Computed values

Q: What does HSE06 on r2SCAN+rVV10 geometries give for planar-constrained hexagonal h-AlN with 4.17% of the cations replaced by Zn and 2.08% by Ta (cell and ions relaxed to zero stress, single Al45Zn2TaN48 SQS cell) (remark: not checked against measurements)?
A: The highest filled level relative to the wurtzite phase's (aligned at the anions) is 0.84 eV and the lowest empty level relative to the wurtzite phase's (aligned at the anions) is -0.01 eV.

Task: estimate the HSE06 on r2SCAN+rVV10 geometries result for B-Y codoped zincblende AlN with 16.7% and 16.7% of the cations replaced, respectively (cell and ions relaxed to zero stress, single Al32B8Y8N48 SQS cell) (remark: not checked against measurements).
Answer: highest filled level relative to the wurtzite phase's (aligned at the anions) 0.19 eV and lowest empty level relative to the wurtzite phase's (aligned at the anions) -0.35 eV

Q: What does HSE06 on r2SCAN+rVV10 geometries give for planar-constrained hexagonal h-AlN with 8.33% of the cations replaced by Ca and 8.33% by Si (cell and ions relaxed to zero stress, single Al40Ca4Si4N48 SQS cell) (remark: not checked against measurements)?
A: The highest filled level relative to the wurtzite phase's (aligned at the anions) is 0.45 eV and the lowest empty level relative to the wurtzite phase's (aligned at the anions) is 0.26 eV.

Task: estimate the HSE06 on r2SCAN+rVV10 geometries result for Y-doped rocksalt GaN with 33.3% of the cation sites substituted (cell and ions relaxed to zero stress, single Ga32Y16N48 SQS cell) (remark: not checked against measurements).
Answer: highest filled level relative to the wurtzite phase's (aligned at the anions) 0.54 eV and lowest empty level relative to the wurtzite phase's (aligned at the anions) -0.02 eV